Computed values

According to PET-OMat-S (machine-learned potential), TiNi3AlGa (Pmm2) (remark: doubtful) has a lowest ω_opt(Γ) (< 0 if imaginary) of 102.9 cm⁻¹. According to PET-OMat-S (machine-learned potential), Lu3Ga2Al2N7 (R3m) has a lowest ω_opt(Γ) (< 0 if imaginary) of -114.8 cm⁻¹. According to PET-OMat-S (machine-learned potential), Nb5VCoAg (Pmm2) has a lowest ω_opt(Γ) (< 0 if imaginary) of 83.92 cm⁻¹. At the PET-OMAD-S (machine-learned potential) level, Zr2Ti2C3 (C2/m) shows a lowest ω_opt(Γ) (< 0 if imaginary) of 190.7 cm⁻¹. According to MACE-MPA-0 (machine-learned potential), Co7Sn3 (C2/m) has a lowest ω_opt(Γ) (< 0 if imaginary) of 44.64 cm⁻¹. According to SevenNet-0+D3(BJ) (machine-learned potential), ZrTiPd2Si2 (R3m) has a lowest ω_opt(Γ) (< 0 if imaginary) of 51.17 cm⁻¹. At the PBEsol level, Nb2Co2GaBi (I-42d) shows a lowest ω_opt(Γ) (< 0 if imaginary) of 86.20 cm⁻¹. According to PBEsol, AgSc2AsSe2 (I-4m2) has a lowest ω_opt(Γ) (< 0 if imaginary) of 17.02 cm⁻¹, an average high-frequency dielectric constant of 8.043 and a n_∞ (orientational average) of 2.836.